Simulation summary

formula, case, method, remark, result
(101) surface of α-cristobalite SiO₂ with a single-silanol density of 4.9 nm⁻², "etch step (*O)3Si(SH) + H2O(g) → (*O)2Si(OH)(SH) + *OH (H2O breaking the Si-O back bond), 1.63 nm² surface cell", r²SCAN+rVV10, -, "highest occupied level of the slab relative to the vacuum level before reaction -7.30 eV; LUMO level of the slab before the etch step (E_vac = 0) -1.63 eV; μ⊥(TS) − μ⊥(initial surface) per cell, positive toward the vacuum 0.16 e Å"
4H-SiC(000-1) with all other surface sites terminated by H, "reaction CH3* + H* → CH2* + H2(g) (elimination from an adsorbed fragment; the group's H leaves with the other site's H) at two neighbouring top atoms (C-CH3 and C-H), 0.98 nm² supercell", r²SCAN+rVV10, "its k-points omit Γ, so the gap may be too wide", "highest occupied level of the slab relative to the vacuum level before the reaction -4.23 eV; vacuum-aligned lowest empty level of the slab before the surface reaction -1.00 eV; highest occupied orbital energy E_HOMO of the reacted slab (vacuum level at zero, any gaseous product desorbed) -4.05 eV"
otherwise H-covered Si(110), "reaction CH3* + H* → CH4(g) (recombinative desorption) at two top atoms that surface each other across a trough (Si-CH3 and Ge-H), 1.25 nm² cell", r²SCAN+rVV10, "its k-points omit Γ, so the gap may be too wide", "highest occupied level of the slab relative to the vacuum level before the reaction -5.17 eV; vacuum-aligned lowest empty level of the slab before the surface reaction -3.11 eV; highest occupied orbital energy E_HOMO of the reacted slab (vacuum level at zero, any gaseous product desorbed) -5.07 eV"
(2×1) Si(100) with one fluorine atom chemisorbed on each atom of the surface dimers, "etch step (*Si)2(*SiF)Si• + Br2(g) → (*Si)2(*SiF)SiBr + Br(g) (the dangling bond taking Br from Br2), 1.18 nm² surface cell", r²SCAN+rVV10, "its k-points omit Γ, so the gap may be too wide", highest occupied level of the slab relative to the vacuum level before reaction -6.46 eV; LUMO level of the slab before the etch step (E_vac = 0) -5.38 eV
amorphous Al2O3 with 7.2 OH per nm², "inhibitor layer of 2,2,6,6-tetramethyl-3,5-heptanedione (enol) (bound by Hthd + OH* → C11H19O2* + H2O), 1.11 nm² cell, 0.9 molecules per nm²", r²SCAN+rVV10, one patch of a glass that a learned potential made; the slab has a lower form, energy of the highest occupied electronic state of the slab with respect to the vacuum level -5.65 eV; conduction band minimum of the slab relative to vacuum -1.88 eV
"NH₂/NH-terminated a-Si₃N₄ (4.3 NH₂ nm⁻², 4.3 NH nm⁻²)", "etch step (*N)SiF3 + HF(g) + H2O(g) → *NH + H2O(g) + SiF4(g) (HF breaking the last Si-N back bond, with H2O as the proton's relay; once the site has reacted with 2 HF; the site also has a dative bond to *NH2), Si site with initial bond lengths Si–F 1.61, 1.61 and 1.63 Å, Si–N 1.72 and 2.15 Å, cleavage of the 1.72 Å bond, 1.16 nm² surface cell", r²SCAN+rVV10, "its edge-sharing tetrahedra may be unusually reactive; one patch of a glass that a learned potential made; one site of one small amorphous model; the surface is metastable, as it has a lower form", "highest occupied orbital energy ε_HOMO of the slab relative to E_vac (post-step, any volatile product removed) -4.64 eV; position of the slab's lowest empty electronic level after the step and loss of any gaseous product (vacuum level set to zero) -0.78 eV; outward dipole difference per cell, μ_final − μ_initial, between the surfaces after and before the step, with any gaseous product desorbed 0.18 e Å"
"Ge(100)-(2×1), with one H on each dimer atom", "etch step (*Ge)2(*GeH)GeH + CF3(g) → (*Ge)2(*GeH)Ge• + CHF3(g) (CF3• taking H), 1.28 nm² cell", r²SCAN+rVV10, "its k-points omit Γ, so the gap may be too wide", "highest occupied level of the slab relative to the vacuum level before reaction -4.92 eV; LUMO level of the slab before the etch step (E_vac = 0) -3.54 eV; highest occupied orbital energy ε_HOMO of the slab relative to E_vac (post-step, any volatile product removed) -4.94 eV; position of the slab's lowest empty electronic level after the step and loss of any gaseous product (vacuum level set to zero) -4.18 eV"
initially adsorbate-free monoclinic ZrO₂(-111) after uptake of 3.0 HCl per nm², 1.33 nm² surface cell, r²SCAN+rVV10, -, "valence band edge of the slab, referenced to the vacuum level -7.39 eV; conduction band minimum of the slab relative to vacuum -3.31 eV"
hydroxylated anatase TiO₂(001) (4.7 terminal OH nm⁻²) after exchange of 4.7 OH nm⁻² for F, 1.28 nm² surface cell, r²SCAN+rVV10, -, "valence band edge of the slab, referenced to the vacuum level -8.94 eV; conduction band minimum of the slab relative to vacuum -6.09 eV"